Calculated properties

Cs2TlVSe4(001) slab in I-42m, 11.5 Å film by HISS → computed smallest direct gap 1.993 eV
WSi in P4/nmm, Bi(Si) defect, 1 in 16 by OFR2 → density of states within about 0.4 eV of the Fermi level 0.300 states/eV per atom
Ag2CuAl in P2/m, neutral V(Cu) defect, 32-atom cell, from the pure elements by PET-OMat-S (machine-learned potential) → formation energy 0.57 eV
Zn4Ga5Al2(100) slab in C2/m, 10.4 Å film by PBEsol → mean distance to the nearest neighbour 2.629 Å, distance between the film's outermost nuclei 9.097 Å, shortest distance between two atoms 2.526 Å